{"compound": "ordered Ba0.75Ca0.25Mg2", "space_group": "R3m", "method": "r²SCAN", "CIE 1976 lightness": 84, "CIELAB a*": 7, "CIELAB b* (+ yellow, − blue)": 9, "C* value in CIELAB color space": 11}
{"compound": "La8NTe3S3", "space_group": "R-3m", "method": "r2SCAN+rVV10", "net spin magnetic moment including spin–orbit interaction [μB per formula unit]": 0.65}
{"compound": "TlH2Cl3", "space_group": "C2/c", "method": "r²SCAN", "hole mass mh at 7 degrees from [10−1] [mₑ]": 0.81, "hole effective mass along b [mₑ]": 1.6, "hole mass mh at 20 degrees from [101] [mₑ]": 2.0}
{"compound": "K2Ga4O7", "space_group": "P-31m", "method": "r²SCAN", "calculated bandgap [eV]": 3.83}
{"compound": "C18H14FNO4", "space_group": "P2_1", "method": "r2SCAN+rVV10", "Vzz at the N nucleus [×10²¹ V/m²]": -7.21, "asymmetry parameter of the electric field gradient at N": 0.11, "N quadrupolar coupling magnitude [MHz]": 3.57, "N NQR frequency ν_NQR (highest line) [MHz]": 2.77, "Vzz at the F nucleus [×10²¹ V/m²]": 27.3, "asymmetry parameter of the electric field gradient at F": 0.17}
{"compound": "Li2NpSbTe4", "space_group": "P2/m", "method": "r2SCAN+rVV10", "net magnetic moment μ [Bohr magnetons per atom]": 0.00}
{"compound": "Li2UTe3", "space_group": "C2/m", "method": "r2SCAN+rVV10", "abs(m_spin) on U (SOC) [Bohr magnetons]": 2.05, "net spin magnetic moment including spin–orbit interaction [μB per formula unit]": 1.92}
{"compound": "Y2CrAuC", "space_group": "P4/mmm", "method": "r²SCAN", "⟨V_Bader⟩(Y) [Å³]": 15.2, "⟨V_Bader⟩(Cr) [Å³]": 16.2, "⟨V_Bader⟩(Au) [Å³]": 34.1, "⟨V_Bader⟩(C) [Å³]": 15.7}
{"compound": "C2H2N4O3", "space_group": "P2_1/c", "method": "r2SCAN + spin-orbit coupling", "spin-splitting energy ΔE (VB) [meV]": 0.00, "linear-in-k valence-band spin-splitting parameter [eV Å]": 0.00, "magnitude of the conduction-band spin splitting [meV]": 0.00, "conduction-band spin-splitting coefficient α [eV Å]": 0.00}
{"compound": "Ca3Rh7Zn2", "space_group": "R-3m", "method": "r²SCAN", "calculated bandgap [eV]": 0.00}
{"compound": "ScNi3Ge2", "space_group": "P6/mmm", "method": "r²SCAN", "⟨V_Bader⟩(Sc) [Å³]": 11.6, "⟨V_Bader⟩(Ni) [Å³]": 13.8, "⟨V_Bader⟩(Ge) [Å³]": 15.1}
{"compound": "BiTa3(PO4)6", "space_group": "R3", "method": "r²SCAN", "energy offset between the first and second valence bands [eV]": 0.70}